Simulation summary

| crystal | system | functional | remark | result |
|---|---|---|---|---|
| hydrolysis of SiH(GeH3)2–GeH3 (a cluster mimicking SiGe) at the Si–Ge bond promoted by NH3(aq) | 1 M etchant, +3 explicit H2O, direct reaction, no adduct formed | ωB97M-V/SMD//B3LYP-D4 | this method missed its lab check; ωB97M-V's barriers for Ge and SiGe are far above those from measured etch rates | Gibbs free energy barrier at 25 °C (largest rise from the reactants or any preceding minimum) 79.9 kJ mol⁻¹; base-10 logarithm of the per-bond Eyring rate in s⁻¹ at 25 °C and an etchant concentration of 1 mol L⁻¹ -1.2; common logarithm of the per-bond second-order rate constant k2 in L mol⁻¹ s⁻¹ (Eyring theory, 25 °C, infinite dilution) -1.2 |
| wet-etch cleavage of the Si-C bond of SiF3-CH2OH by HF in water (cluster stand-in for an as-deposited or plasma-exposed low-k film) | plus 3 explicit H2O, etchant conc. 1 M, proceeding associatively on a path other than the lowest found | DLPNO-CCSD(T)/CBS//B3LYP-D4 plus ωB97M-V/SMD solvation | this method missed its lab check | Gibbs free energy barrier at 25 °C (largest rise from the reactants or any preceding minimum) 140.2 kJ mol⁻¹ |
| Si–C scission (cluster: Si(CH3)(OH)2-CH3, model for: low-k OSG, etchant: aq. HF2⁻) | plus 3 explicit H2O, etchant conc. 1 M, proceeding associatively | PBE0-D3(BJ)/SMD//B3LYP-D4 | this method missed its lab check | Gibbs free energy barrier at 25 °C (largest rise from the reactants or any preceding minimum) 158.0 kJ mol⁻¹; base-10 logarithm of the per-bond Eyring rate in s⁻¹ at 25 °C and an etchant concentration of 1 mol L⁻¹ -14.9 |
| aqueous Ge-O scission with HF as the etching species (GeH(SiH3)2-OH cluster for SiGe) | with 3 extra explicit water molecules and 1 M etchant, via a direct route with no adduct, other than the lowest route identified | ωB97M-V/SMD//B3LYP-D4 | this method missed its lab check | Gibbs free energy barrier at 25 °C (largest rise from the reactants or any preceding minimum) 65.5 kJ mol⁻¹ |
| peroxyacetic acid oxidation of the Si-Si bond in SiF3-Si(SiH3)2GeH3, a cluster model of SiGe, in water | with 3 extra water molecules treated explicitly, 1 mol L⁻¹ etchant, oxidation via a multistep mechanism | LC-ωPBE-D3(BJ)/SMD//B3LYP-D4 | this method missed its lab check | Gibbs free energy barrier at 25 °C (largest rise from the reactants or any preceding minimum) 59.0 kJ mol⁻¹; base-10 logarithm of the per-bond Eyring rate in s⁻¹ at 25 °C and an etchant concentration of 1 mol L⁻¹ 2.5 |
| the aqueous cleavage of the Si-Ge bond of Si(GeH3)3-GeH3 (a cluster model of SiGe) by HF2⁻ with NH4⁺ | 3 further explicit waters, etchant at 1 mol/L, its parts already together, an alternative to the lowest path found, associative path | ωB97M-V/C-PCM//B3LYP-D4 | this method missed its lab check; ωB97M-V's barriers for Ge and SiGe are far above those from measured etch rates | Gibbs free energy barrier at 25 °C (largest rise from the reactants or any preceding minimum) 122.4 kJ mol⁻¹ |
| reaction of Si(OH)F2-OH with the HF2⁻ ion in water that breaks the Si-O bond | plus 3 explicit H2O, etchant conc. 1 M, proceeding associatively | LC-ωPBE-D3(BJ)/SMD//B3LYP-D4 | this method missed its lab check | Gibbs free energy barrier at 25 °C (largest rise from the reactants or any preceding minimum) 31.4 kJ mol⁻¹; base-10 logarithm of the per-bond Eyring rate in s⁻¹ at 25 °C and an etchant concentration of 1 mol L⁻¹ 7.3 |
| OH⁻-mediated Si–N bond breaking in the Si(OH)3-NHSiH3 cluster model of silicon nitride in water | plus 2 explicit H2O, etchant conc. 1 M, proceeding associatively | ωB97M-V/C-PCM//B3LYP-D4 | this method missed its lab check; ωB97M-V's Si-N barriers are far below those from measured etch rates | Gibbs free energy barrier at 25 °C (largest rise from the reactants or any preceding minimum) 53.7 kJ mol⁻¹; base-10 logarithm of the per-bond Eyring rate in s⁻¹ at 25 °C and an etchant concentration of 1 mol L⁻¹ 3.4 |